1. two-atom system of uncharged Ti and Mn in free space, lowest electronic state found, relative to the separate atoms: scalar-relativistic ωB97M-V (remark: not checked against measurements) interaction energy at a separation of 1.1 Å 28.70 eV, interaction energy at a separation of 1.2 Å 15.46 eV, interaction energy at a separation of 1.3 Å 8.027 eV, interaction energy at a separation of 1.4 Å 4.290 eV, interaction energy at a separation of 1.5 Å 2.561 eV, interaction energy at a separation of 1.6 Å 1.590 eV
2. uncovered (111) face of CoSi$_2$ with a terminal silicon–cobalt–silicon trilayer, C atom (in C4CoO4; bonded to O and Co, and to Co and Si of the surface) of reacted Co2(CO)8 (split into 2 × C4CoO4 (on Co and Si)), coverage 0.91 per nm²: RPBE ΔSCF on r²SCAN+rVV10 geometries (remark: not checked against measurements; other products may be lower) ΔBE(C 1s) vs. C bonded to O and Co in Co$_2$(CO)$_8$(g), bare-surface work function added -2.76 eV
3. otherwise bare GaN(10$\bar{1}$0), reaction AlCl3(g) + NH2* → NH(AlCl2)* + HCl(g) (exchange with a surface group; the two bonds swap partners) at a surface Ga atom, a neighbouring N bears H, 1.32 nm² cell: HSE06-D3(BJ)//r²SCAN+rVV10 (remark: not checked against measurements) binding energy before reaction (negative if bound) -3.32 eV, overall reaction energy, from separated reactants to separated products -1.57 eV
4. anatase TiO$_2$:Sc,Ta (2 Sc and 2 Ta at Ti sites, 8-formula-unit cell), lowest arrangement found, stress-free, space group P-1, the ideal anatase cell's axes a ≤ b, single domain at 0 K and fixed strain: r²SCAN+rVV10 with PBEsol's Born charges and ε∞ (remark: this method missed its lab check) ΔD/(ε$_0$ ΔE) along a between E = ±1 MV/cm 49.4, ΔP$_a$ at E = 1 MV/cm 4.29 μC cm⁻², W$_{st}$ (1 MV/cm, E ∥ a) 2.11 J/cm³